Computed values

1. In$_{14}$Hf$_7$Zr$_{13}$N$_{30}$ (space group Pm): r2SCAN density 7.58 g/cm3, energy relative to competing phases 36 meV per atom, cohesive energy 5.93 eV per atom, density of states at the Fermi level 0.08 per eV per atom
2. B8SbAs7 (space group F-43m): r2SCAN enthalpy of formation -0.02 eV per atom